rubidium zinc antimonide (RbZn2Sb2) (I4/mmm) was studied in phonons alone in PBEsol, at 300 K, with spin-orbit coupling, where its phonon-limited resistivity at 300 K, with spin-orbit coupling equals 36.02 μΩ cm and its mean free path of electrons at 300 K, with spin-orbit coupling equals 7.7 nm.
ScMgAu2 intermetallic (Fm-3m) was studied in phonons alone in PBEsol, at 300 K, with spin-orbit coupling, where its phonon-limited resistivity at 300 K, with spin-orbit coupling equals 18.23 μΩ cm and its mean free path of electrons at 300 K, with spin-orbit coupling equals 5.8 nm.
Li5Pd4Pt intermetallic (P-6m2) was studied in phonons alone in PBEsol, at 300 K, with spin-orbit coupling, where its phonon-limited resistivity at 300 K, with spin-orbit coupling equals 4.05 μΩ cm and its mean free path of electrons at 300 K, with spin-orbit coupling equals 29.0 nm.
Within phonons alone in PBEsol, at 300 K, with spin-orbit coupling, Hf3RuOs2 (P-3m1) is found to have a phonon-limited resistivity at 300 K, with spin-orbit coupling of 4.54 μΩ cm and a mean free path of electrons at 300 K, with spin-orbit coupling of 58.7 nm.